Simulation summary

Within HSEsol, Ba2CaZrH2O4 (space group P4/mbm) is found to have a theoretical least direct gap of 4.26 eV, a density of 5.18 g/cm³ and an energy above competing phases of 46 meV/atom.
Sn₂ZrO₄ (space group P2₁/c, no. 14) was studied in the study of doping limits (r2SCAN+rVV10, against HSE06's band edges), where its p-type doping limit above the valence-band top equals 0.38 eV and its n-type doping limit below the conduction-band bottom equals -0.02 eV.
Rh5Ge3 (space group P-3m1) was studied in r2SCAN, where its shear modulus equals 44 GPa and its Young's modulus equals 122 GPa.
Within r2SCAN, a neutral Bi vacancy in NiBi₂O₄ (space group P4₂/mbc, no. 135) (Bi-rich limit) is found to have a formation energy of 3.97 eV.
FeNdBaO₄ (space group Pnma, no. 62) was studied in r2SCAN+U, where its shear modulus equals 59 GPa and its Young's modulus equals 153 GPa.
Zn₂MgN₂ (space group P-3m1, no. 164) was studied in HSE06, where its energy of the cheapest swap of two unlike atoms equals 0.87 eV.
Within r2SCAN, Hf₄AuTe₈ (space group P-3m1, no. 164) is found to have a bulk modulus of 37 GPa.
LaLi₄Na₂Sb₂As (space group R3m, no. 160) was studied in the study of doping limits (r2SCAN+rVV10, against HSE06's band edges), where its p-type doping limit above the valence-band top equals -0.54 eV and its n-type doping limit below the conduction-band bottom equals -0.15 eV.
CuSn₂As₃O₁₂ (space group Cc, no. 9) was studied in r2SCAN, where its density equals 4.53 g/cm³, its energy above competing phases equals 55 meV/atom and its cohesive energy equals 4.32 eV/atom.
SnSc₂NaO₂ (space group P-3m1, no. 164) was studied in r2SCAN, where its theoretical band gap equals 0.00 eV.
alpha-Bi₂Se₃ was studied in r2SCAN+rVV10, where its formation energy equals -0.44 eV per atom. As measured, Bi2Se3 (R-3m) has a formation enthalpy of -139.95 kJ/mol.
CaTi6O12 (space group C2/m) was studied in r2SCAN, where its magnetic moment equals 0.00 μB per atom.
Within r2SCAN, Pd₆PaNa (space group P4/mmm, no. 123) is found to have a magnetic moment of 0.00 μB per atom.
K₃Sr₅Ge₄Ta₄O₂₄ (space group R-3m, no. 166) was studied in r2SCAN, where its volume equals 12.3 Å³ per atom.
AlTe (space group P-3m1) was studied in r2SCAN+rVV10, where its bulk modulus equals 25 GPa.
Within vdW-DF-cx, 3R-WS₂ is found to have a magnetic moment of 0.00 μB per atom.
Within r2SCAN+U+rVV10, β-FeMoO4 (space group C2/m) is found to have a formation energy of -1.82 eV per atom. Experiment gives it a formation enthalpy of -1060.2 kJ/mol (monoclinic, 298 K).
Within r2SCAN+rVV10, GeSe (space group P6₃mc, no. 186) is found to have a share of the equilibrium shape on its main form of face of 64 %, an elongation of the equilibrium shape of 1 and a formation energy of a 5 nm particle of -0.070 eV per atom.
Within HSEsol, ZnNdSbO (space group P4/nmm, no. 129) is found to have a density of 7.14 g/cm³ and an energy above competing phases of -58 meV/atom.
GaCd₈Ag₁₅Ge₈S₃₂ (space group P1, no. 1) was studied in r2SCANh, where its density equals 4.71 g/cm³ and its energy above competing phases equals 32 meV/atom.
Within r2SCAN+rVV10, a neutral S vacancy in Sr2In2S3 (space group I213) (S-rich) is found to have a formation energy of 3.26 eV.
Ga₅Be₂P₅Se₂ (space group Pmn2₁, no. 31) was studied in derived from a search for surface states (r2SCAN) (remark: may differ on a face or cut of like energy), where its share of the crystal's semilocal gap that the face keeps equals 98 %.
Zr₅Ge₄ (space group Pnma, no. 62) was studied in r2SCAN, where its shear modulus equals 75 GPa and its Young's modulus equals 188 GPa.
The (20-21) surface plane of LaSF (space group P6₃/mmc, no. 194) was studied in r2SCAN (remark: perhaps lowered by a distortion), where its surface energy equals 0.68 J/m².